r2SCAN meta-GGA gives LuMgPb (space group I4/mmm) a density ρ of 8.94 g/cm³, an E_hull (compound itself excluded from the hull) of -56 meV atom⁻¹, a cohesive energy (E_coh) of 3.39 eV per atom and a density of states at the Fermi level of 0.28 per eV per atom.
r2SCAN+rVV10 predicts that Ta6Co7 (space group R-3m, No. 166) has a density ρ of 14.34 g/cm³, an E_hull (compound itself excluded from the hull) of 55 meV atom⁻¹, a cohesive energy (E_coh) of 6.67 eV per atom and a density of states at the Fermi level of 0.82 per eV per atom.
r2SCAN meta-GGA gives Ce6VO12 (space group R-3, No. 148) a density ρ of 6.51 g/cm³, an E_hull (compound itself excluded from the hull) of 45 meV atom⁻¹ and a cohesive energy (E_coh) of 6.87 eV per atom.
r2SCAN+rVV10 gives MnSnF6 (space group R-3, No. 148) a density ρ of 4.42 g/cm³, an E_hull (compound itself excluded from the hull) of -84 meV atom⁻¹ and a cohesive energy (E_coh) of 4.38 eV per atom. Experimentally, it has a density of 3.98 g/cm³ (LiSbF6 type, pycnometry).